Simulation summary

DD-r2SCANH with spin-orbit coupling predicts that Sr3CaO4 [Pm-3m] has a difference between the lowest direct and fundamental band gaps (E<sub>dir</sub> − E<sub>g</sub>) in DD-r2SCANH of 0.00 eV.

DD-r2SCANH with spin-orbit coupling gives ordered K<sub>0.5</sub>Na<sub>0.5</sub>SnCl<sub>3</sub> [R3] a difference between the lowest direct and fundamental band gaps (E<sub>dir</sub> − E<sub>g</sub>) in DD-r2SCANH of 0.04 eV.

DD-r2SCANH with spin-orbit coupling gives ordered In<sub>0.25</sub>Ga<sub>0.75</sub>Se [P6<sub>3</sub>mc] a difference between the lowest direct and fundamental band gaps (E<sub>dir</sub> − E<sub>g</sub>) in DD-r2SCANH of 0.00 eV.

DD-r2SCANH predicts that cubic trimagnesium diphosphide has a difference between the lowest direct and fundamental band gaps (E<sub>dir</sub> − E<sub>g</sub>) in DD-r2SCANH of 0.00 eV.

DD-r2SCANH with spin-orbit coupling predicts that Au<sub>7</sub>InGa<sub>3</sub>Rh<sub>3</sub>O<sub>14</sub> [R3] has a difference between the lowest direct and fundamental band gaps (E<sub>dir</sub> − E<sub>g</sub>) in DD-r2SCANH of 0.46 eV.

DD-r2SCANH with spin-orbit coupling gives BeGa<sub>2</sub>O<sub>4</sub> [I-42d] a difference between the lowest direct and fundamental band gaps (E<sub>dir</sub> − E<sub>g</sub>) in DD-r2SCANH of 0.00 eV.

DD-r2SCANH with spin-orbit coupling predicts that MgBeSn<sub>2</sub>P<sub>4</sub> [I-4] has a difference between the lowest direct and fundamental band gaps (E<sub>dir</sub> − E<sub>g</sub>) in DD-r2SCANH of 0.07 eV.

DD-r2SCANH with spin-orbit coupling predicts that CsTlSn<sub>2</sub>S<sub>3</sub> [C2] has a difference between the lowest direct and fundamental band gaps (E<sub>dir</sub> − E<sub>g</sub>) in DD-r2SCANH of 0.16 eV.

DD-r2SCANH with spin-orbit coupling gives Hf2ON2 [P1] a difference between the lowest direct and fundamental band gaps (E<sub>dir</sub> − E<sub>g</sub>) in DD-r2SCANH of 0.18 eV.

DD-r2SCANH with spin-orbit coupling predicts that scheelite LuLF has a difference between the lowest direct and fundamental band gaps (E<sub>dir</sub> − E<sub>g</sub>) in DD-r2SCANH of 0.00 eV.

DD-r2SCANH with spin-orbit coupling predicts that caesium hexatantalate [I4/m] has a difference between the lowest direct and fundamental band gaps (E<sub>dir</sub> − E<sub>g</sub>) in DD-r2SCANH of 0.00 eV.

DD-r2SCANH with spin-orbit coupling gives HfTe<sub>2</sub>O<sub>8</sub> [P2<sub>1</sub>] a difference between the lowest direct and fundamental band gaps (E<sub>dir</sub> − E<sub>g</sub>) in DD-r2SCANH of 0.00 eV.

DD-r2SCANH with spin-orbit coupling gives Zn2SnAs2I2 [P-4m2] a difference between the lowest direct and fundamental band gaps (E<sub>dir</sub> − E<sub>g</sub>) in DD-r2SCANH of 0.00 eV.

DD-r2SCANH predicts that ScAl<sub>2</sub>N<sub>3</sub> [Cmc2<sub>1</sub>] has a difference between the lowest direct and fundamental band gaps (E<sub>dir</sub> − E<sub>g</sub>) in DD-r2SCANH of 0.00 eV.

DD-r2SCANH with spin-orbit coupling gives CsVWO<sub>6</sub> [Cc] a difference between the lowest direct and fundamental band gaps (E<sub>dir</sub> − E<sub>g</sub>) in DD-r2SCANH of 0.15 eV.

DD-r2SCANH with spin-orbit coupling predicts that ordered CsBa<sub>0.25</sub>Sr<sub>0.75</sub>AsO<sub>3</sub> [P3] has a difference between the lowest direct and fundamental band gaps (E<sub>dir</sub> − E<sub>g</sub>) in DD-r2SCANH of 0.00 eV.

DD-r2SCANH with spin-orbit coupling gives BiScO4 [Cmmm] a difference between the lowest direct and fundamental band gaps (E<sub>dir</sub> − E<sub>g</sub>) in DD-r2SCANH of 0.00 eV.

DD-r2SCANH with spin-orbit coupling predicts that KNaNbOF<sub>5</sub> [Pna2<sub>1</sub>] has a difference between the lowest direct and fundamental band gaps (E<sub>dir</sub> − E<sub>g</sub>) in DD-r2SCANH of 0.00 eV.

DD-r2SCANH predicts that AlSF [I-4m2] has a difference between the lowest direct and fundamental band gaps (E<sub>dir</sub> − E<sub>g</sub>) in DD-r2SCANH of 0.33 eV.

DD-r2SCANH with spin-orbit coupling gives CuGaTeS [Cc] a difference between the lowest direct and fundamental band gaps (E<sub>dir</sub> − E<sub>g</sub>) in DD-r2SCANH of 0.00 eV.

DD-r2SCANH with spin-orbit coupling gives SrMo2O7 [P21/c] a difference between the lowest direct and fundamental band gaps (E<sub>dir</sub> − E<sub>g</sub>) in DD-r2SCANH of 0.02 eV.

DD-r2SCANH gives dolomite CaMg(CO3)2 [R-3] a difference between the lowest direct and fundamental band gaps (E<sub>dir</sub> − E<sub>g</sub>) in DD-r2SCANH of 0.53 eV.

DD-r2SCANH with spin-orbit coupling gives CaSiTeO<sub>6</sub> [P312] a difference between the lowest direct and fundamental band gaps (E<sub>dir</sub> − E<sub>g</sub>) in DD-r2SCANH of 0.24 eV.

DD-r2SCANH with spin-orbit coupling gives γ-selenium(IV) oxide a difference between the lowest direct and fundamental band gaps (E<sub>dir</sub> − E<sub>g</sub>) in DD-r2SCANH of 0.16 eV.

DD-r2SCANH with spin-orbit coupling gives La<sub>2</sub>Ac<sub>4</sub>O<sub>6</sub>Te<sub>3</sub> [Fmmm] a difference between the lowest direct and fundamental band gaps (E<sub>dir</sub> − E<sub>g</sub>) in DD-r2SCANH of 0.09 eV.

DD-r2SCANH with spin-orbit coupling gives ZnAl<sub>2</sub>SiAs<sub>4</sub> [I-4] a difference between the lowest direct and fundamental band gaps (E<sub>dir</sub> − E<sub>g</sub>) in DD-r2SCANH of 0.00 eV.

DD-r2SCANH with spin-orbit coupling predicts that Li5NbO5 [C2/m] has a difference between the lowest direct and fundamental band gaps (E<sub>dir</sub> − E<sub>g</sub>) in DD-r2SCANH of 0.13 eV.

DD-r2SCANH with spin-orbit coupling predicts that 2H delafossite copper(I) aluminate has a difference between the lowest direct and fundamental band gaps (E<sub>dir</sub> − E<sub>g</sub>) in DD-r2SCANH of 0.44 eV.

DD-r2SCANH with spin-orbit coupling predicts that W2TeS3 [Pm] has a difference between the lowest direct and fundamental band gaps (E<sub>dir</sub> − E<sub>g</sub>) in DD-r2SCANH of 0.40 eV.

DD-r2SCANH with spin-orbit coupling gives Ba3Y2O6 [I4/mmm] a difference between the lowest direct and fundamental band gaps (E<sub>dir</sub> − E<sub>g</sub>) in DD-r2SCANH of 0.00 eV.

DD-r2SCANH with spin-orbit coupling predicts that Ga<sub>4</sub>SnO<sub>8</sub> [C2/m] has a difference between the lowest direct and fundamental band gaps (E<sub>dir</sub> − E<sub>g</sub>) in DD-r2SCANH of 0.04 eV.

DD-r2SCANH predicts that Mg<sub>3</sub>Al<sub>2</sub>Si<sub>6</sub>O<sub>18</sub> [Cccm] has a difference between the lowest direct and fundamental band gaps (E<sub>dir</sub> − E<sub>g</sub>) in DD-r2SCANH of 0.00 eV.